DFT results

| crystal | symmetry | case | theory | remark | conduction-band effective mass [m_0] |
|---|---|---|---|---|---|
| monoclinic Mo$_{2}$WS$_{6}$ | Cm, no. 8 | - | PBE | doubtful | 0.62 |
| rhombohedral Sn$_{2}$ZnMg$_{3}$O$_{8}$ | R$\bar{3}$m, no. 166 | - | r²SCAN+D3(BJ)-ATM | - | 0.28 |
| monoclinic W$_{4}$SSe$_{7}$ | Cm, no. 8 | - | r²SCAN+D3(BJ) | - | 0.54 |
| monoclinic W$_{2}$S$_{3}$Se | Cm, no. 8 | two-dimensional (2D) nanosheet, 1-layer-thick film | r²SCAN+rVV10 | - | 0.38 |
| Mo2SSe2Te | P21/m | sheet, 1 layer | PBE | - | 0.56 |
| rhombohedral MoSeTe | R3m, no. 160 | - | LDA | - | 0.49 |
| Sr4SeS3 | Pm-3m | - | PBE | - | 0.41 |
| monoclinic Ta$_{4}$Rb$_{3}$KO$_{12}$ | Cm, no. 8 | - | LDA | - | 2.83 |
| ReVS3Te | Pmn21 | - | SCAN | - | 0.51 |
| Bi2Sb4Te9 | C2/m | sheet, 1 layer | PBEsol+D3 | - | 0.10 |
| tetragonal WMoS$_{6}$ | P4cc, no. 103 | - | rev-vdW-DF2 | - | 0.38 |
| TiBrCl | P4/nmm | - | PBEsol | doubtful | 1.06 |